Computed values

Sc4FeRh5 (P4/mmm) | r²SCAN | bulk modulus 158 GPa